DFT results

Task: estimate the r2SCAN + T-matrix and Boltzmann transport result for a Si interstitial in zincblende boron monophosphide (F$\bar{4}$3m) (charge q = 0, n$_{def}$ = 1×10²⁰ cm⁻³) (remark: this method missed its lab check).
Answer: 300 K lattice thermal conductivity with phonon MFPs boundary-limited to 20 nm 24.7 W/(m K), 300 K lattice thermal conductivity with phonon MFPs boundary-limited to 100 nm 50.2 W/(m K) and 300 K lattice thermal conductivity with phonon MFPs boundary-limited to 1000 nm 84.4 W/(m K)

Q: What does r2SCAN+rVV10 give for the reaction AlMe2* → AlMe* + Me* (further dissociation; following AlMe3 → AlMe2* + Me*; the grafted Al is bonded to three Mo of the surface) on bare Mo(110) (1.12 nm² cell)?
A: The transition-state interatomic distance of the Al–C bond broken in the reaction is 2.14 Å and the lower bound on ν$_{imag}$ at the transition state is 139 cm^-1.

Task: estimate the r2SCAN result for an O atom (bonded to 1 In, 1 Ga and 1 Zn; 2.80 Å from the defect) at an O vacancy holding one H (charge -1; as H on metal; the missing O was bonded to 2 Ga and 2 Zn; nearest metals Ga at 1.8 Å, Zn at 2.5 Å, Ga at 2.9 Å, In at 3.3 Å and Zn at 3.5 Å) in low-density a-InGaZnO$_{4}$ (ρ = 5.24 g/cm³) (remark: such values missed their lab check; a learned potential made the glass; it may ionize in a larger cell; metals trap two of the electrons, and in HSE06 such forms are almost never as stable as charge +1; includes a lasting rearrangement of the glass).
Answer: oxygen-17 quadrupolar coupling C_Q -5.20 MHz and asymmetry parameter of the nuclear quadrupole interaction 0.88

Q: What does r2SCAN+rVV10//rev-vdW-DF2 give for Al/Ni-terminated NiAl(110): AlH$_{2}$(N(CH$_{3}$)$_{2}$)* -> AlH$_{2}$* + N(CH$_{3}$)$_{2}$* (remark: this method puts whole depositions too far uphill)?
A: The ΔE$_{rxn}$ (species adsorbed separately) is 0.92 eV.

Q: What does rev-vdW-DF2//r2SCAN+rVV10 give for the reaction Si3H8(g) + H* → SiH3* + Si2H6(g) (exchange with a surface group; the molecule's Si atom gives one of its own H atoms to the leaving group, and takes the surface's) at a surface Si atom on H-terminated Si(001)-(2×1) under −3.0% biaxial strain (surface cell area 2.22 nm²) (remark: not checked against measurements)?
A: The adsorption energy prior to reaction, negative for binding is -0.40 eV, the reaction energy ΔE, separated reactants → separated products is -0.25 eV, the reaction energy to the adsorbed product state, referenced to the separated reactants, before desorption is -0.55 eV and the E$_{des}$ of the gaseous product is 0.30 eV.

Q: What does r2SCAN+rVV10 give for the reaction H* + H* → H2(g) (recombinative desorption) at the two atoms of one dimer (Ge-H and Sn-H) on otherwise bare Ge(001)-(2×1) (surface cell area 2.56 nm²) (remark: not checked against measurements; the surface rearranged as it relaxed)?
A: The reaction energy ΔE$_{r}$ to the isolated products is 0.86 eV, the E$_{rxn}$, adsorbed final state, no desorption is 0.79 eV and the E$_{des}$ of the gaseous product is 0.07 eV.

Task: estimate the r2SCAN ΔSCF on r2SCAN+rVV10 geometries result for a C atom (bonded to 2 H, C and Si) of intact adsorbed Si(nPr)Cl3 on adsorbate-free Ru(0001) (0.99 nm⁻² coverage) (remark: its lab check passed, but had no case like this; at best metastable, as a reacted form is lower).
Answer: Fermi-referenced C 1s XPS binding energy calibrated to a single measured peak 284.59 eV

Q: What does B3LYP-D4/C-PCM give for intermediate 1 in the scission of the Si-N bond of SiBN (cluster model Si(NH$_{2}$)$_{3}$-NHBH$_{2}$) by the HF$_{2}$⁻ anion in an aqueous medium (3 further explicit waters, etchant at 1 mol/L, associative path; at this point: adduct)?
A: The distance between the central Si and the leaving N is 1.780 Å, the internuclear separation R(Si–F) of the new bond is 1.725 Å and the ∠(new ligand–central atom–leaving group) is 91 °.

Q: What does RPBE give for the coincidence interface of B20 CoSi(001) with Ti(0001) (coincidence lattice with 6:15 surface cells, θ = 0°, ε(Ti) = 3.4%, -0.5%) (remark: not checked against measurements; an idealized interface; the partner is strained, as a thick film wouldn't be; the partner has distorted; the interface was relaxed in a higher electronic state; its electronic or magnetic state is unsure)?
A: The work of separation on the CoSi side of the interface, with the CoSi interfacial layer left behind is 2.92 J/m^2.

Q: What does rev-vdW-DF2 give for 5-atom Cu cluster supported on α-cristobalite SiO$_{2}$(101) with a single-silanol density of 4.9 nm⁻² (no reaction with the surface) (remark: the same calculation in r2SCAN+rVV10 missed its lab check; may include a change of the surface itself; the flat form isn't level)?
A: The energy of the heaped or upright form less the flat-lying form is 0.04 eV.

Q: What does B3LYP-D4/C-PCM with 12 explicit outer waters give for [Co(HO$_{2}$)(H$_{2}$O)$_{5}$]⁺(aq) (octahedral, quartet, ligand bound by 1 O, protonated at O; ligand, in any protonation state: peroxide)?
A: The Co–O(ligand) distance (mean) is 2.007 Å, the average Co–O$_{w}$ bond distance is 2.164 Å, the H-bond count with outer waters (solute as donor) is 9 and the number of hydrogen bonds accepted from outer-sphere water molecules is 5.

Task: estimate the a mean-field microkinetic model on rev-vdW-DF2 (worse than guessing on published processes) result for the Rh(CH$_{2}$CHCH$_{2}$)$_{3}$/SiH$_{2}$Cl$_{2}$ thermal ALD process for RhSi on Si-terminated RhSi(011) (MnP type, b < a < c setting) (doses: 10 Pa for 2 s then 100 Pa for 10 s, with 5 s purges) (remark: this model missed its lab check; growth from the precursor alone may be false; the precursor already loosens a ligand as it lands; the model has no sink for the precursor's carbon, so any that stays limits growth; some by-products' volatility is assumed; unlimited, CVD-like growth from an endless supply of gas, with solid C favoured).
Answer: net growth per cycle (GPC) of Rh at 400 °C 25 atoms/nm² and net growth per cycle (GPC) of Si at 400 °C 26 atoms/nm²

Q: What does PBEsol give for the (21$\bar{3}$0)-plane 180° domain wall of wz-GaN (IDB* wall with one kink per 2.5 unit cells, moving by kink propagation, +1% biaxial strain in the basal plane) (remark: not checked against measurements)?
A: The domain wall energy is 341.5 mJ/m², the domain-wall motion barrier per unit wall area is 185.4 mJ/m² and the ΔP between the adjacent domains is 260.1 μC/cm2.

Q: What does PBEsol give for the band of the N-H stretch of hydrogen-bonded NH2 bonded to two Si (2 modes per cell) at the reacting site after the step N-MoF5* + N2H4 → N-MoF4(NHNH2)* + HF (earlier: MoF6 binds at N-H and loses F as HF; one surface proton had also moved) on β-Si$_{3}$N$_{4}$(0001) surface terminated with 6.0 NH$_{2}$ and 6.0 NH per nm² (1.5 nm² supercell) (remark: such values missed their lab check in r2SCAN+rVV10; the product may have lower forms)?
A: The intensity-weighted average harmonic wavenumber is 2795 cm^-1.

Task: estimate the a collision-limit estimate on ωB97M-V//PBE0-D3(BJ) with Lindemann falloff result for the gas-phase reaction SiClI3 → SiClI2 + I (remark: not checked against measurements).
Answer: lg(k$_{upper}$ / s⁻¹) at 300 °C, 100 Pa of N$_{2}$ -9.3

Q: What does r2SCAN+rVV10 give for rock salt Al0.67Sc0.33N with Ca on 4.17% of the cation sites and Si on 4.17% of the cation sites (stress-free, one quasi-random Al28Sc16Si2Ca2N48 cell) (remark: not checked against measurements)?
A: The lattice constant a is 4.246 Å.